We ran transition-state theory on HSE06-D3(BJ)//r2SCAN+rVV10 on the reaction Si-H* + MoCl5 → Si-Cl* + MoHCl4 at a full inhibitor layer of butanethiol (bound by BuSH + NH2* → C4H9S* + NH3; 3.4 per nm²), less one molecule per cell, on Si(100)-(2×1) with one Si–NH2 and one Si–H per dimer and all Si–NH2 sites along the same edge of the row (A = 1.18 nm², P = 10 Pa) (remark: not checked against measurements; an electron may have moved between the precursor and the surface; its electronic state is in doubt; with estimated vibrations) and found that its log10 of the net rate per site in s⁻¹ at 250 °C, ignoring competing reactions is 2.7, its log10 of the net rate per site in s⁻¹ at 400 °C, ignoring competing reactions is 2.0 and its log10 of the net rate per site in s⁻¹ at 550 °C, ignoring competing reactions is 1.6. We ran optB88-vdW//r2SCAN+rVV10 on the reaction [C4H9S]* + Ru(acac)2(CO)2 → [C4H9S]Ru(acac)2(CO)* + CO (Ru(acac)2(CO)2 = bis(acetylacetonato)dicarbonylruthenium) at a full inhibitor layer of butanethiol (bound by BuSH → C4H9S* + ½ H2; 5.6 per nm²), less one molecule per cell, on bare TiN(100) (1.78 nm² cell) (remark: not checked against measurements; a higher saddle may lie on the way; a structure isn't fully relaxed; from a constrained structure, not a true saddle; the products lie above the transition state; the reference layer relaxed to a lower form) and found that its ETS relative to the separated reactants is 2.42 eV.